First-principles data

r2SCAN+D3(BJ)-ATM gives YScCS in R3m an enthalpy of formation of -1.62 eV/atom.

HSE predicts that tetragonal diindium trisulfide (remark: doubtful: it includes the strain energy of another functional's geometry) has an enthalpy of formation of -0.68 eV/atom. In experiments on it, the formation enthalpy is -355.8 kJ/mol, or -0.7375 eV/atom (298 K).

N12 gives Cu₂AgLa₈ in C2/m (remark: doubtful: it includes the strain energy of another functional's geometry) an enthalpy of formation of -0.06 eV/atom.

GGA-PBEsol predicts that Mo₃TiN₄ in P3m1 has an enthalpy of formation of -0.89 eV/atom.

GGA-PBEsol gives Ba3GeO in Pnma an enthalpy of formation of -1.39 eV/atom.

PET-OMAD-S (machine-learned potential) gives Cs8Rb2KNaAs4 in Imm2 an enthalpy of formation of -0.31 eV/atom.

HSE predicts that TiGeN₂O in Cc has an enthalpy of formation of -1.25 eV/atom.

rev-vdW-DF2 gives V₃TaTe₈ in R3̄m an enthalpy of formation of -0.30 eV/atom.